Calculated properties

HSE06 ΔSCF on r2SCAN+rVV10 geometries run on hydroxylated anatase TiO2(001), with 4.7 terminal OH per nm², Si atom (bonded to 4 F, and to O of the surface) of intact adsorbed SiF4, coverage 0.78 per nm² (remark: its lab check passed, but had no case like this; the real surface's full reconstruction is left out) finished: Si 2p3/2 core-level binding energy (CLBE, from the surface's pre-adsorption vacuum level, aligned to one measured peak) = 109.51 eV
r2SCAN ΔSCF on r2SCAN+rVV10 geometries run on a-SiO₂ with F coverage of 4.1 nm⁻², surface Si atom (bonded to 4 O, and to N of the adsorbate; 3.1 Å below the adsorbate-free surface's top heavy atom) beside intact adsorbed BuNH2, coverage 0.69 per nm² (remark: its lab check passed, but had no case like this; one small patch, and a learned potential made the glass; the surface is metastable, as it has a lower form) finished: Si 2p3/2 core-level binding energy (CLBE, from the surface's pre-adsorption vacuum level, aligned to one measured peak) = 109.30 eV, Si 2p3/2 chemical shift referenced to the substrate's own Si 2p3/2 line = -0.21 eV, initial-state component of the Si 2p3/2 binding energy shift with respect to the substrate line = 0.08 eV, final-state component of the Si 2p3/2 CLS (referenced to the substrate line) = -0.29 eV
r2SCAN ΔSCF on r2SCAN+rVV10 geometries run on hydrogen-passivated Si(100)-2×1 surface with a single H on every dimer atom, surface Si atom (bonded to H and 2 Si; level with the adsorbate-free surface's top heavy atom) beside adsorbed atomic F, coverage 0.85 per nm² (remark: its lab check passed, but had no case like this; a bond of the surface opens) finished: Si 2p3/2 core-level binding energy (CLBE, from the surface's pre-adsorption vacuum level, aligned to one measured peak) = 104.06 eV, Si 2p3/2 chemical shift referenced to the substrate's own Si 2p3/2 line = 0.21 eV, initial-state component of the Si 2p3/2 binding energy shift with respect to the substrate line = 0.10 eV, final-state component of the Si 2p3/2 CLS (referenced to the substrate line) = 0.11 eV
r2SCAN ΔSCF on r2SCAN+rVV10 geometries run on bare β-Si3N4(0001), Si atom (bonded to 3 C and N; Si-C 1.85 to 1.89 Å, Si-N 1.89 Å) of intact adsorbed SiMe3(NHSiMe3), coverage 0.67 per nm² (remark: its lab check passed, but had no case like this; the surface is metastable, as it has a lower form; at best metastable, as a reacted form is lower) finished: Si 2p3/2 core-level binding energy (CLBE, from the surface's pre-adsorption vacuum level, aligned to one measured peak) = 107.29 eV, Si 2p3/2 chemical shift referenced to the substrate's own Si 2p3/2 line = 0.48 eV, initial-state component of the Si 2p3/2 binding energy shift with respect to the substrate line = 0.24 eV, final-state component of the Si 2p3/2 CLS (referenced to the substrate line) = 0.24 eV